r2SCAN+rVV10//rev-vdW-DF2 predicts that an adlayer of EtCp on Mo(110) (1.75 nm² cell) (remark: not checked against measurements) has an average formation energy per adsorbate at a coverage of 4.0 nm⁻², relative to gas-phase CH$_{4}$ and H$_{2}$ of 6.24 eV.
ωB97M-V/SMD//B3LYP-D4 with no outer waters gives aqueous [Cu(NH3)(H2O)4]²⁺ (square pyramidal, doublet) an E(HOMO) of -11.360 eV, a LUMO energy level (E$_{LUMO}$, potentially a diffuse state) of -1.139 eV, a continuum solvation energy of -935.1 kJ/mol and a dipole moment about the center of mass of 4.75 D.
CCSD(T)//PBE0-D3(BJ) predicts that the gas-phase reaction Cu(acac)(py) → Cu(acac) + pyridine (acac: acetylacetonato, py: pyridine) has a BDE at 298 K of 137.9 kJ/mol.
transition-state theory on ωB97M-V//r2SCAN+rVV10 with a CCSD(T) cluster correction gives the reaction PH3(g) + H* → PH2* + H2(g) (exchange with a surface group; the two bonds swap partners) at a surface Si atom on H-covered Si(111) (1.15 nm² cell) (remark: not checked against measurements) a common logarithm of the barrier-crossing frequency per free site, in s⁻¹, from the gas at 1 Torr and 400 °C of -14.2, a common logarithm of the barrier-crossing frequency per free site, in s⁻¹, from the gas at 1 Torr and 600 °C of -10.2, a common logarithm of the barrier-crossing frequency per free site, in s⁻¹, from the gas at 1 Torr and 800 °C of -7.6 and a common logarithm of the barrier-crossing frequency per free site, in s⁻¹, from the gas at 1 Torr and 1000 °C of -5.8.
ωB97M-V//ωB97X-D3(BJ) gives the reaction of BCl$_{3}$ with SiHCl$_{3}$ to form BCl$_{2}$SiCl$_{3}$ and HCl in the gas phase (remark: not checked against measurements) an enthalpy change of the reaction at 298 K of 90.4 kJ/mol, a Δ$_{r}$G(100 °C, 1 bar) of 92.3 kJ/mol, a Δ$_{r}$G(200 °C, 1 bar) of 93.5 kJ/mol, a Δ$_{r}$G(300 °C, 1 bar) of 94.8 kJ/mol and a Δ$_{r}$G(400 °C, 1 bar) of 96.0 kJ/mol.
HSE06 on r2SCAN geometries predicts that an In atom (neighbours O at 2.05, 2.09, 2.11, 2.14 and 2.18 Å; nearest metal Zn at 3.03 Å; 4.65 Å from the defect) at an O vacancy (charge +1; the missing O was bonded to 1 In and 2 Ga; nearest metals Ga at 1.8 Å, Ga at 1.8 Å, In at 2.3 Å, Zn at 3.1 Å and Ga at 3.4 Å) in non-crystalline In–Ga–Zn oxide with [In]:[Ga]:[Zn] = 1:1:2 (remark: a learned potential made the glass; this form is never the stable one in HSE06) has a s-projected atomic spin population (PAW sphere) of 0.003 electrons, a p-projected spin density integrated over the atomic PAW sphere of 0.003 electrons and a d contribution to the atomic spin moment inside the PAW sphere of 0.002 electrons.
HSE06-D3(BJ)//r2SCAN+rVV10 gives the ligand transfer F* + AlCl(CH3)2 → Cl* + AlF(CH3)2, which hands Cl to a top Ga atom (originally bonded to 6 F) on GaF3(01-12) at its sixfold site (2.01 nm² cell) (remark: r2SCAN+rVV10 missed its lab check on barriers; a higher saddle may lie on the way; a lower path may exist) an activation barrier relative to the initial state of 1.04 eV, a TS energy relative to separated reactants of -1.16 eV, a backward barrier from the adsorbed product state of 1.76 eV and an overall barrier height with desorption, max(E$_{j}$ − E$_{i}$) for state j after state i of 2.46 eV.
r2SCAN+rVV10//rev-vdW-DF2 predicts that an adlayer of Me-amd on Si-terminated IrSi(011) (axes b < a < c) (1.57 nm² cell, Me-amd: N,N'-dimethylacetamidinate) (remark: not checked against measurements; a forced packing, past saturation) has an average formation energy per adsorbate at a coverage of 4.4 nm⁻², relative to gas-phase CH$_{4}$, NH$_{3}$ and H$_{2}$ of 3.97 eV and an average formation energy per adsorbate at a coverage of 5.1 nm⁻², relative to gas-phase CH$_{4}$, NH$_{3}$ and H$_{2}$ of 4.37 eV.
rev-vdW-DF2 gives a CH$_{3}$ adlayer on the Al-terminated γ-TiAl(110) surface (cell cross-section 1.37 nm^2) (remark: the surface itself rearranges) a surface work function at 10.2 adsorbates/nm² of 4.54 eV and an average QTAIM (Bader) charge per adsorbate at 10.2 nm⁻² of -0.78 e.
ωB97M-V/SMD//B3LYP-D4 with no outer waters predicts that aqueous C2O4²⁻ (singlet; ligand, in any protonation state: oxalate) has an E(HOMO) of -8.676 eV, a LUMO energy level (E$_{LUMO}$, potentially a diffuse state) of 1.176 eV, a continuum solvation energy of -932.7 kJ/mol and a dipole moment about the center of mass of 0.00 D.
r2SCAN+rVV10 gives polar orthorhombic HfO$_{2}$ (No. 29) with 3.12% of the anions replaced by N and 1.56% of the O sites vacant to balance charge (mechanically free Hf$_{32}$O$_{61}$N$_{2}$ cell, single-domain switching by way of Pbcm, oxygen traversing the cation layers) (remark: this method missed its lab check; real films switch at far lower fields) an intrinsic E$_{c}$ from the steepest slope of the path (forward) of 20.2 MV/cm and an intrinsic coercive field from the maximum slope of the switching path, backward of 19.3 MV/cm.
r²SCAN predicts that a Ga atom (bonded to 4 O; 3.77 Å from the defect) at an O vacancy holding one H (charge -1; as H on metal; the missing O was bonded to 1 In, 1 Ga and 2 Zn; nearest metals Zn at 1.9 Å, Zn at 2.1 Å, In at 2.7 Å, Ga at 2.7 Å and Zn at 3.1 Å) in amorphous InGaZnO4 (remark: not checked against measurements; a learned potential made the glass; metals trap two of the electrons, and in HSE06 such forms are almost never as stable as charge +1; without the cell's charged background, about 0.2 eV higher per unit of positive charge; with the core hole its sign may differ) has a Ga 1s BE shift (initial state only) vs. mean Ga BE of the defect-free film of 0.32 eV and an initial-state chemical shift of the Ga 1s XPS binding energy from the same atom's defect-free value of 0.25 eV.
r2SCAN ΔSCF on r2SCAN+rVV10 geometries predicts that a surface W atom (bonded to 10 W, and to N and C of the adsorbate; 0.1 Å above the adsorbate-free surface's top heavy atom; one of 2 alike) beside intact adsorbed 1,3-dimethylimidazol-2-ylidene on clean W(110) (surface coverage 0.88 nm⁻²) (remark: its lab check passed, but had no case like this) has a W 4f7/2 binding energy (referenced to the Fermi level, calibrated to one measured line) of 31.49 eV, a W 4f7/2 core-level shift with respect to the substrate line of 0.10 eV, an initial-state contribution to the W 4f7/2 core-level shift relative to the substrate peak of 0.19 eV and a final-state component of the W 4f7/2 CLS (referenced to the substrate line) of -0.09 eV.
r2SCAN+rVV10 predicts that the reaction F* + MoCl5 → Cl* + MoFCl4 on amorphous Si3N4 with 4.3 F and 4.3 NH per nm² (1.16 nm² cell) (remark: not checked against measurements; its edge-sharing tetrahedra may be unusually reactive; one patch of a glass that a learned potential made; the slab has a lower form) has a reaction energy with the products still adsorbed, referenced to the separated reactants of -0.08 eV, an overall energy change of reaction from isolated reactants to isolated products of 0.48 eV and a product desorption energy of 0.57 eV.
transition-state theory with Eckart tunneling on ωB97M-V//ωB97X-D3(BJ) gives the gas-phase abstraction SiH2I2 + Cl → SiHI2 + HCl (remark: a lower saddle may exist; overstated, as the saddle lies below the reactants) a log₁₀ reaction probability per collision (100 °C, high-pressure limit) of -1.7, a log₁₀ reaction probability per collision (200 °C, high-pressure limit) of -1.8, a log₁₀ reaction probability per collision (300 °C, high-pressure limit) of -1.9 and a log₁₀ reaction probability per collision (400 °C, high-pressure limit) of -1.9.
PBE0-D3(BJ)/SMD//B3LYP-D4 gives the solution-phase reaction H$_{2}$O$_{2}$ + Si(OH)$_{2}$(SiH$_{3}$)$_{2}$ → Si(OH)$_{2}$(OOH)(SiH$_{3}$) + SiH$_{4}$ (solvent: water) (1 M in pure H2O, no dissociation, no explicit solvent waters) (remark: checked against only a few measurements) a Gibbs free energy of reaction at 25 °C of -83.1 kJ/mol.